Computed values

Within PBE+D3(BJ), the cadmium mercury zinc sulfide CdHgZnS₃ (P3m1) is found to have a calculated smallest valence-to-conduction band gap at the same k-point of 0.687 eV. Within hybrid DFT (HSE06), thorium orthogermanate (I4₁/amd) (ε_[100] = -1%, uniaxial) is found to have a calculated smallest valence-to-conduction band gap at the same k-point of 5.965 eV. Within DFT (LDA), the lead zinc selenide PbZn₂Se₃ (Immm) (in the HgZn₂Se₃ lattice) is found to have a DOS within ~0.2 eV of EF of 0.148 states/eV per atom. thallium hexachlorostannate (Fm3̄m) (under biaxial strain of -0.8% in the (110) plane) was studied in HSE06@PBE, where its calculated smallest valence-to-conduction band gap at the same k-point equals 3.704 eV. Ge₅Si₂C₃ (R3m) was studied in PET-OMat-S (machine-learned potential), where its GH equals 42.28 GPa, its Young's modulus (Voigt–Reuss–Hill average) equals 111.4 GPa, its single-crystal elastic constant C11 equals 139.4 GPa, its single-crystal elastic constant C12 equals 66.05 GPa, its single-crystal elastic constant C13 equals 81.39 GPa and its single-crystal elastic constant C33 equals 195.7 GPa. Within PBE+D4, As₈Te₉ (R3̄m) is found to have a DOS within ~0.4 eV of EF of 0.183 states/eV per atom. α-GeTe (R3m) (at 1.5 GPa) was studied in DFT (PBEsol), where its lowest optical phonon frequency at Γ (imaginary shown as negative) equals 73.25 1/cm. ordered AlAs₀.₅Sb₀.₅ (R3m) (under biaxial strain of -0.75% in the (0001) plane) was studied in PET-OMat-S (machine-learned potential), where its volume equals 26.5 Å^3/atom. NbTaCN (P4/mmm) (+2.4% biaxial strain in (100), no Poisson relaxation) was studied in DFT (r2SCAN), where its avg. NN distance rNN equals 2.242 Å, its smallest first-neighbour distance of nitrogen equals 2.242 Å and its maximum first-shell bond length around nitrogen equals 2.282 Å. A sheet of VSeTe (+0.5% biaxial strain in its plane) was studied in DFT (PBE), where its electron affinity (EA) equals 5.04 eV. cubic trilithium bismuthide was studied in DFT (PBE), where its calculated smallest valence-to-conduction band gap at the same k-point equals 0.964 eV. Al₂Ga₂SbPAs₂ (Aem2) (-4.5% biaxial strain in (010), no Poisson relaxation) was studied in DFT (PBEsol), where its electron effective mass m* equals 0.19 m_0. manganese silicide (P2₁3) (in the MnGe lattice) was studied in DFT (PBE), where its avg. NN distance rNN equals 2.401 Å and its mean Si-site bond distance (CN = 13) equals 2.735 Å. ScGaN2 (R-3m) (-1% biaxial strain in the (0001) plane) was studied in PET-MAD-S 1.6 (machine-learned potential), where its volume equals 10.2 Å^3/atom. the manganese aluminum antimonide Mn₂AlSb (P2₁) (ε_[001] = -1%, uniaxial) was studied in MACE-MPA-0 (machine-learned potential), where its volume equals 15.1 Å^3/atom. PbBaOS (R3m) was studied in SevenNet-l3i5+D3(BJ) (machine-learned potential), where its volume equals 24.5 Å^3/atom.